isolated W adatom on Cu(111) under 1.5% biaxial tensile strain by r2SCAN+rVV10 (remark: this method missed its lab check on metal adatoms) → adatom binding energy relative to the free atom (negative = bound) -3.171 eV
one Pt adatom on the Ru(0001) surface biaxially compressed by 1.5% by RPBE (remark: the same calculation in r2SCAN+rVV10 missed its lab check on metal adatoms) → adatom binding energy relative to the free atom (negative = bound) -4.585 eV
one Ti adatom on the Rh(111) surface biaxially compressed by 3% by PBEsol (remark: the same calculation in r2SCAN+rVV10 missed its lab check on metal adatoms) → adatom binding energy relative to the free atom (negative = bound) -6.895 eV
Si/Hf(0001) (single adatom) by PBEsol (remark: not checked against measurements) → adatom binding energy relative to the free atom (negative = bound) -5.320 eV